First-principles data

We ran r²SCAN on HSE06 geometries on Ca on Ga's site next to Ge on Ga's site in wurtzite GaN in P63mc (charge +1, spin 1/2, about C1 symmetry, nucleus: Ga with 4 N at 1.93 to 1.95 Å, 3.37 Å from the atom with the most spin) (remark: the isotropic part lacks core polarization; in a test radical the isotropic part was over 25% off the all-electron value) and found that its isotropic hyperfine parameter a(⁶⁹Ga) is -16.1 MHz and its b(⁶⁹Ga) (axial hf term, A∥ = a + 2b) is 0.56 MHz.